First-principles data

compound & space group & case & method & remark & surface energy γ [J/m^2] \\
\hline
orthorhombic Nb$_3$MoRu$_2$ (010) surface & Cmmm, no. 65 & thickness t = 13.4 Å & HISS & doubtful: it includes the strain energy of another functional's geometry & 2.68 \\
tetragonal Rb$_2$PdH$_4$ (100) surface & I4/mmm, no. 139 & thickness t = 15.0 Å & AM05 & doubtful: it includes the strain energy of another functional's geometry & 0.22 \\